Computed values

| crystal | system | functional | remark | O K-edge XAS centroid shift std. dev. (1σ, 32 sites) [eV] | O K-edge NEXAFS centroid shift from the defect-free reference at the same atom, averaged over 12 sites with 2 Ga nearest neighbors [eV] | O K-edge absorption centroid shift relative to the same atom without the defect, averaged over the 10 sites coordinated by 1 Ga and 1 Zn [eV] | O K-edge absorption centroid shift relative to the same atom without the defect, averaged over the 8 sites coordinated by 1 Ga and 2 Zn [eV] |
|---|---|---|---|---|---|---|---|
| amorphous Ga-Zn oxide (Ga:Zn = 2:1) | hydroxyl's O at interstitial H (charge +1) | r²SCAN with a full core hole | such values missed their lab check; a learned potential made the glass; some sites include a lasting rearrangement of the glass | 0.25 | 0.96 | 0.87 | 0.71 |